First-principles data

Formula; Space group; Method; Shear modulus [GPa]; Young's modulus [GPa]
orthorhombic CoO6Pt3; Cmmm; r2SCAN meta-GGA; 81; 216
orthorhombic GeS2Sc4; Pnma; r2SCAN meta-GGA; 55; 137